Computed values

| compound | space group | case | theory | remark | result |
|---|---|---|---|---|---|
| YInN2 | Pmmm | - | hybrid DFT (HSE06) | - | calculated VBM–CBM gap 1.8 eV |
| Cs2Ga2P2O | C2/m | - | DFT (PBEsol) | - | formation energy per atom -0.9 eV/atom |
| Pd4AuIn3 | P4/mmm | neutral In vacancy (site 3 of 3), 32-atom cell | r2SCAN+SOC | - | near-Fermi-level density of states (DOS, window half-width ≈ 0.4 eV) 0.373 states/eV per atom |
| Nb2WMoC4 | P3m1 | - | DFT (PBEsol) | - | atomic volume 11 Å³/atom |
| Ba3ZrRu2O9 | P63/mmc | tin substituting for ruthenium, 1 in 4 | BEEF-vdW | - | near-Fermi-level density of states (DOS, window half-width ≈ 0.4 eV) 0.453 states/eV per atom |
| Ir5Co4 | I4/mmm | neutral carbon interstitial, 27-atom cell | DFT (r2SCAN) | not the ground state | near-Fermi-level density of states (DOS, window half-width ≈ 0.4 eV) 1.056 states/eV per atom; spin polarisation of the electronic states near the Fermi level -15.21 %; total spin moment per cell 25.04 μB; largest local spin magnetic moment μ_spin 2.010 μB |
| TiVFeCo(110) | F-43m | 6.1 Å film | DFT (r2SCAN) | doubtful | work function φ 4.4 eV |
| Ti3Ta2C4(001) | C2/m | 13.0 Å film | vdW-DF-C09 | - | work function φ 3.4 eV |
| Mn5Al | Cmmm | - | TM | - | net magnetic moment μ 0.6 μB per atom |
| MgTiTa | P4/nmm | (110) surface, 6.9 Å film | hybrid DFT (HSE06) | - | near-Fermi-level density of states (DOS, window half-width ≈ 0.2 eV) 0.712 states/eV per atom |
| Ba2VSe4 | P21/m | - | PET-OMat-S (machine-learned potential) | - | formation energy per atom -1.5 eV/atom |
| SrS3(100) | P-421m | 13.3 Å film | DFT (r2SCAN) | - | calculated VBM–CBM gap 1.7 eV |